Calculated properties

At the r2SCAN+rVV10 shifted to the HSE06 gap level, C11H14BrNO3S (space group P-1) shows an absorption threshold for vertical transitions at α = 1 μm⁻¹ of 4.91 eV, a calculated absorption threshold measured from the band-gap energy of 0.16 eV, an absorption threshold for vertical transitions at α = 10 μm⁻¹ of 5.03 eV, a 589 nm absorption coefficient due to k-conserving transitions of 0.00 per μm and a maximum theoretical PV efficiency for a 0.5-micrometer-thick absorber (direct absorption only) of 0.0 %. According to r2SCAN shifted to the HSE06 gap, As$_3$CsO$_{12}$Sn$_2$ (space group R-3c, no. 167) has an absorption threshold for vertical transitions at α = 1 μm⁻¹ of 4.91 eV, a calculated absorption threshold measured from the band-gap energy of 0.67 eV, an absorption threshold for vertical transitions at α = 10 μm⁻¹ of 5.72 eV, a 589 nm absorption coefficient due to k-conserving transitions of 0.00 per μm and a maximum theoretical PV efficiency for a 0.5-micrometer-thick absorber (direct absorption only) of 0.0 %. According to r2SCAN+rVV10 shifted to the HSE06 gap, C10H14CuN4O12 (space group P-1) has an absorption threshold for vertical transitions at α = 1 μm⁻¹ of 5.42 eV, a calculated absorption threshold measured from the band-gap energy of 1.15 eV, an absorption threshold for vertical transitions at α = 10 μm⁻¹ of 5.79 eV, a 589 nm absorption coefficient due to k-conserving transitions of 0.00 per μm and a maximum theoretical PV efficiency for a 0.5-micrometer-thick absorber (direct absorption only) of 0.0 %. According to r2SCAN shifted to the HSE06 gap, Li2ClF (space group P4/nmm) has an absorption threshold for vertical transitions at α = 1 μm⁻¹ of 8.08 eV, a calculated absorption threshold measured from the band-gap energy of 0.09 eV, an absorption threshold for vertical transitions at α = 10 μm⁻¹ of 8.41 eV, a 589 nm absorption coefficient due to k-conserving transitions of 0.00 per μm and a maximum theoretical PV efficiency for a 0.5-micrometer-thick absorber (direct absorption only) of 0.0 %.